GGA-PBEsol predicts that random vacancies on the Ru sublattice of ruthenium aluminide [Pm-3m, No. 221] (6.1 per 100 lattice sites, or 12% of the Ru sites) has a shortest distance from Ru to the nearest Ru of 2.89 Å, a shortest distance from Ru to the nearest Al of 2.49 Å and a shortest distance from Al to the nearest Al of 2.85 Å. rev-vdW-DF2 predicts that an ordered monolayer of the thiol C8H18S (R-SH → RS* + H*, R = octyl, H* on a surface anion) on bare rutile TiO2(110) (5.23 molecules per nm², 2 per cell) (remark: not checked against measurements; sensitive to the slab's thickness; not every molecule is bonded to the surface; protons moved, so the layer isn't quite the equation's product) has a reaction energy per molecule (from the uncoated surface and the gas, negative if favourable) of -1.21 eV and a reaction energy per area (from the uncoated surface and the gas, negative if favourable) of -6.3 eV/nm². ωB97M-V/SMD//B3LYP-D4 predicts that the combined attack of HF and H3O⁺ on an Al(OH)2(H2O)-NHAl(OH)2(H2O) cluster representing AlN with Al–N bond rupture in aqueous medium (3 further explicit waters, etchant at 1 mol/L, its parts already together, a path on which the metal first binds the new group) (remark: this method missed its lab check; the metal has fewer neighbors than in many solids, so may react far more easily than its film; the metal may hold too few waters; ωB97M-V's barriers on metals are below measured ones; forms with a further bridge, which can be much lower, were left out) has a gas-phase electronic part of the Gibbs energy barrier at 25 °C of 94.6 kJ/mol, a continuum solvation part of the Gibbs energy barrier at 25 °C of -14.5 kJ/mol, a zero-point part of the Gibbs energy barrier at 25 °C of -3.7 kJ/mol, a thermal enthalpy part of the Gibbs energy barrier at 25 °C of -1.8 kJ/mol and an entropic (-TΔS) part of the Gibbs energy barrier at 25 °C of 2.4 kJ/mol. rev-vdW-DF2 gives adsorbed BO on Al-terminated θ-CuAl2(001) (remark: this method missed its lab check) a formation energy (against BH3(g), H2O(g) and H2(g)) of -1.77 eV. r2SCAN+rVV10//rev-vdW-DF2 gives the reaction TiCpCl3* + H* → TiCl3* + CpH* on Al-terminated Al3Ti(110) (remark: this method puts whole depositions too far uphill; may include the slab's own magnetism) a reaction energy (each species adsorbed separately) of -0.08 eV. r²SCAN gives the Ga_Co defect in B20 cobalt monosilicide [P2_13, No. 198] (remark: not checked against measurements) a lowest principal value of the elastic dipole (positive if it expands the crystal) of 10.0 eV, a middle principal value of the elastic dipole (positive if it expands the crystal) of 10.0 eV and a highest principal value of the elastic dipole (positive if it expands the crystal) of 13.9 eV. rev-vdW-DF2 gives CH3O/CoSi2(111) adlayer system with Si termination (1.12 nm² cell) (remark: the surface itself rearranges; at best metastable in rev-vdW-DF2; may be far too high, as forms that rebuild the surface were set aside) a work function (13.5 per nm²) of 2.63 eV and a mean Bader charge per adsorbate (13.5 per nm²) of -0.79 e. r2SCAN-D4//ωB97X-D3(BJ) gives gaseous AsMe2(NHMe) (name: dimethyl(methylamino)arsine) (remark: not checked against measurements) a vertical ionization energy of 8.26 eV and an adiabatic ionization energy of 7.33 eV. r2SCAN+rVV10//rev-vdW-DF2 gives Ir–Cl bond scission in IrCl* to give Ir* and Cl* on O-modified Ir(111) (9.7 O adatoms per nm²) (1.03 nm² cell) (remark: this method puts whole depositions too far uphill; the layer rearranges into a higher form than its reference, and a lower one may exist; the search may have missed a lower arrangement of the layer) a reaction energy (each species adsorbed separately) of 0.62 eV. r2SCAN+rVV10 gives the reaction [C4H9S]* + MoCl5 → Cl* + [C4H9S]MoCl4 at a full inhibitor layer of butanethiol (bound by BuSH + OH* → C4H9S* + H2O; 5.6 per nm²) on Cu2O(100) with 5.6 bridging OH/nm² (model of native copper oxide) (1.43 nm² cell) (remark: not checked against measurements; a surface atom is drawn up, over an unknown barrier; other bonds change too) a reaction energy (from the separated reactants to the adsorbed products) of 0.43 eV and a reaction energy (from the separated reactants to the separated products) of 0.24 eV. ωB97M-V//ωB97X-D3(BJ) predicts that C2HF5 → CF3CHF + F (gas phase) (parent molecule: pentafluoroethane) (remark: not checked against measurements) has a bond dissociation energy at 0 K of 5.04 eV. GGA-PBEsol predicts that polar orthorhombic (Pca21) HfO2 with Nd on 18.8% of the cation sites and compensating vacancies on 4.69% of the O sites (stress-free, one quasi-random Hf26Nd6O61 cell) (remark: the polar phase is strongly distorted) has a mean static permittivity (at fixed strain) of 24.5, a static permittivity along the long axis a (at fixed strain) of 22.8, a static permittivity along b (at fixed strain) of 25.3 and a static permittivity along the polar axis c (at fixed strain) of 25.3. HSE06 on r2SCAN+rVV10 geometries gives the 180° domain wall on (110) in tetragonal PbTiO3 (at -1% biaxial strain across the polar axis) (remark: not checked against measurements) a calculated band gap (of a single domain, on the supercell's k-mesh) of 2.95 eV, a calculated band gap (with the walls, on the supercell's k-mesh) of 2.95 eV, a valence band edge relative to a single domain's of -0.05 eV and a conduction band edge relative to a single domain's of -0.04 eV. GGA-PBEsol gives the band of the Ge-H stretch of GeH bonded to Ge and Si (one mode per cell) at the reacting site after the step GeH3* → GeH* + H2(g) (at the two atoms of one dimer (Ge-GeH3 and Ge-H)) on Si(001)-2×1 with all other surface sites capped by H (2.4 nm² cell) (remark: the product may have lower forms) a mean length of the stretching bonds of 1.624 Å. r²SCAN predicts that the Pt_Hf defect in ordered Hf0.5Zr0.5O2 [Pc, No. 7] (polar orthorhombic phase, Hf and Zr in alternate (001) planes, charge -2) has a Bader charge of Zr (one atom 3.1 Å from the defect's centre) of 2.65 e, a Bader charge of O (one atom 3.3 Å from the defect's centre) of -1.25 e, a Bader charge of O (one atom 3.4 Å from the defect's centre) of -1.35 e, a Bader charge of Zr (one atom 3.4 Å from the defect's centre) of 2.65 e, a Bader charge of O (one atom 3.5 Å from the defect's centre) of -1.34 e and a Bader charge of O (one atom 3.6 Å from the defect's centre) of -1.32 e. ωB97M-V//ωB97X-D3(BJ) gives the gas-phase dissociative ionization e⁻ + Bi(OMe) → Bi + OCH3⁺ (rearranged) + 2 e⁻ (remark: not checked against measurements) a thermochemical threshold energy at 0 K of 9.34 eV.